crystal & symmetry & case & theory & remark & ΔHf [eV per atom] \\
\hline
TiNbGe2Si2 & No. 22 & - & DFT-PBEsol & - & -0.56 \\
CaPbF4 & No. 11 & - & PET-MAD-S 1.6 (machine-learned potential) & - & -3.39 \\
Sn2Sb2Se2Te3 & No. 8 & - & DFT-PBEsol & - & -0.20 \\
In3PAsSb & P3m1 & - & DFT-PBEsol & - & -0.12 \\
MgH2MoO5 & P-1 & - & DFT-r2SCAN & doubtful: it includes the strain energy of another functional's geometry & -2.06 \\
La2ScInO6 & No. 14 & - & DFT-PBE & - & -3.01 \\
ZrRuN2 & No. 166 & - & DFT-PBEsol & - & -0.91 \\
Hf3Zr2S9Se & No. 8 & freestanding sheet, number of layers: 1 & r2SCAN+D3(BJ) & - & -1.77 \\
YMn6Sn4Ge2 & No. 191 & - & DFT-PBE & - & -0.23 \\
Li4TaNb3O12 & R3 & - & DFT (LDA) & doubtful: it includes the strain energy of another functional's geometry & -2.98 \\
Ti4AlSi4Ge3 & No. 5 & - & PET-OMat-S (machine-learned potential) & - & -0.45 \\
HfTiSi2 & No. 11 & - & DFT-PBEsol & - & -0.86 \\
HfZrS6 & - & freestanding sheet & vdW-DF2 & doubtful: it includes the strain energy of another functional's geometry & -1.31 \\
SrMgO2 & No. 62 & - & MACE-MPA-0 (machine-learned potential) & - & -2.75 \\
GeSiO4 & No. 7 & - & RPBE & doubtful: it includes the strain energy of another functional's geometry & -1.98 \\
Ga2TeSe & No. 160 & freestanding sheet, number of layers: 1 & PET-OMat-S+D3(BJ) (machine-learned potential) & - & -0.34 \\